According to DFT (r2SCAN), hexagonal KCoCl<sub>3</sub> (P6<sub>3</sub>/mmc) has a cell volume per atom of 24.4 Å3/atom.

At the DFT (LDA) level, a (100)-oriented surface of tetragonal HfGaAl (P4/nmm) (3.8-Å-thick slab) shows a surface energy of 1.89 J m-2.

At the HISS level, the (110) surface of Ti5MoZn4 (P4/mmm) (4.5 Å film) (remark: doubtful: it includes the strain energy of another functional's geometry) shows a surface energy of 2.03 J m-2.

According to hybrid DFT (HSE06), tetragonal Mn<sub>2</sub>FePtNi<sub>2</sub> (P4mm) (remark: doubtful: the run may have ended in a false, metastable or unconverged electronic or spin state) has a net magnetization of 2.30 μB per atom.

According to DFT (LDA), In3NP2 (Imm2) (remark: doubtful: it includes the strain energy of another functional's geometry) has a formation energy per atom of -0.13 eV/atom.

According to mTASK, a (010)-oriented surface of orthorhombic WPt<sub>2</sub> (Immm) (7.9-Å-thick slab) has a work function of 4.46 eV.

At the PET-OMat-S (machine-learned potential) level, trigonal RbMgCrBr<sub>6</sub> (P312) shows a modulus of rigidity (Hill average) of 6.97 GPa, a VRH Young's modulus of 17.97 GPa, an elastic stiffness constant C<sub>11</sub> of 33.02 GPa, an elastic stiffness constant C<sub>12</sub> of 12.30 GPa, an elastic stiffness constant C<sub>13</sub> of 8.50 GPa and an elastic stiffness constant C<sub>33</sub> of 15.10 GPa.

According to optPBE-vdW, a (110)-oriented surface of monoclinic La<sub>3</sub>IrPt (C2/m) (8.2-Å-thick slab) has a work function of 3.07 eV.

According to rev-vdW-DF2, trigonal Mg<sub>6</sub>Pd<sub>2</sub>Zn (P-3m1) has a D(E) averaged from about 0.2 eV below to about 0.2 eV above E<sub>F</sub> of 0.256 states/eV per atom.

According to DFT (r2SCAN), a neutral Au vacancy (VAu) in orthorhombic Ca<sub>3</sub>Pd<sub>2</sub>Au (Cmmm) (relative to the pure elements, supercell of 24 atoms) has a ΔE<sub>f</sub> of 1.53 eV.

At the DFT-PBEsol level, a (101)-oriented surface of tetragonal MgSc<sub>4</sub>Ag (P4/mmm) (12.6-Å-thick slab) shows a work function of 3.21 eV.

At the DFT (r2SCAN) level, a neutral interstitial O atom (O<sub>i</sub>) in orthorhombic WMo<sub>3</sub>Se<sub>6</sub>Te<sub>2</sub> (Imm2) (relative to the pure elements, supercell of 24 atoms) (remark: doubtful: it includes the strain energy of another functional's geometry) shows a ΔE<sub>f</sub> of 1.22 eV.